We ran HSE06 ΔSCF on r²SCAN geometries on the Hf<sub>Ga</sub>-In<sub>Ga</sub> associate in monoclinic gallium oxide (charge +1, on the Ga site with 6 O at 1.94 to 2.07 Å, atom: In with 6 O at 2.06 to 2.23 Å, part of the defect) (remark: such values missed their lab check, which had only other elements) and found that its In 3d core-level shift with respect to In_Ga in the 0 charge state is 0.44 eV.
We ran LAK with a full core hole on r²SCAN geometries on an O atom (neighbours Ga at 1.82 Å (which has 4 O), Ga at 1.83 Å (4 O), In at 2.11 Å (6 O)) in amorphous indium gallium zinc oxide with an atomic ratio of In:Ga:Zn = 3:2:1 (defect-free, quenched sample 4, 1 eV broadening, energy scale calibrated to ZnO's measured peak) (remark: such values missed their lab check; a learned potential made the glass) and found that its O K-edge onset energy (σ = 0.25 Mb) is 532.49 eV, its intensity-weighted mean energy of the O K-edge absorption (528–548 eV) is 539.04 eV, its position of the 1st of 3 absorption peaks at the O K edge is 534.3 eV, its absorption peak position E<sub>peak</sub> at the O K edge (peak 2 of 3) is 537.6 eV and its O K-edge photoabsorption peak location (no. 3 of 3) is 546.8 eV.